r2SCAN run on monoclinic FeTi2S2Se2(001) surface in C2/m, d_slab = 10.5 Å (remark: doubtful) finished: workfunction = 5.00 eV
MACE-MPA-0 (machine-learned potential) run on PtNiGe2 in Pmc21 finished: mean atomic volume = 15.3 Å^3/atom
PBE run on orthorhombic ordered AlSe0.5S0.5 in Pmn21 finished: mean atomic volume = 25.4 Å^3/atom
PBE run on tetragonal scandium yttrium nitride Sc3Y2N5(110) surface in I4/mmm, d_slab = 7.1 Å finished: mean nearest-neighbour (NN) spacing = 2.239 Å, vertical distance between the film's topmost and bottommost nuclei = 4.843 Å, shortest interatomic distance d_min = 2.152 Å
LDA run on CuAl2-type Ta2Ni(101) surface, d_slab = 5.6 Å finished: density of states within about 0.2 eV of the Fermi energy = 1.065 states/eV per atom
PBE0@PBE run on monoclinic zinc metaphosphate (ZnP2O6) in C2/c, (001) facet, d_slab = 7.1 Å finished: ionization energy = 8.59 eV
r2SCAN run on monoclinic SnSi3Ge2C2 in Cm finished: mean atomic volume = 16.6 Å^3/atom
SCAN run on tetragonal silver(I,III) oxide (AgO) in P42/mmc finished: density of states within about 0.4 eV of the Fermi energy = 0.478 states/eV per atom
LDA run on NbSe2 in P63/mmc, sheet, 3 layers finished: density of states within about 0.2 eV of the Fermi energy = 0.869 states/eV per atom
PBEsol run on orthorhombic Cs2SiAs2 in Ibam, Sn dopant on an As site, with 12.5% tin finished: unit cell dimension a = 7.596 Å, b-axis lattice constant = 14.59 Å, c lattice constant = 6.501 Å, average nearest-neighbor distance at the 2-coordinate dopant site = 2.630 Å, change in average atomic volume = 3.163 %
r²SCAN+rVV10 run on bcc tungsten(111) surface, d_slab = 16.4 Å (remark: doubtful: it includes the strain energy of another functional's geometry) finished: surface energy γ = 4.12 J/m²; vs measured: W (Im-3m): mean surface energy = 2.8 J/m² (solid-vapor surface)
PBE run on B1 indium nitride(001) surface, d_slab = 7.0 Å (remark: doubtful) finished: density of states within about 0.2 eV of the Fermi energy = 0.121 states/eV per atom
PBE run on rhombohedral Ti2CN(11-20) surface in R-3m, d_slab = 6.1 Å finished: density of states within about 0.2 eV of the Fermi energy = 0.585 states/eV per atom
PBE+D3(BJ) run on hexagonal NbMoS2Se2 in P-6m2, neutral Mo vacancy, 24-site supercell finished: density of states within about 0.4 eV of the Fermi energy = 0.681 states/eV per atom
HSE06 run on Mg3SeTe2 in I-4m2 finished: theoretical max. energy gap near E_F = 3.008 eV, theoretical energy gap between occupied and unoccupied states = 3.008 eV
GFN1-xTB (tight binding) run on monoclinic ordered Ge0.75Si0.25 in Cm finished: mean atomic volume = 23.7 Å^3/atom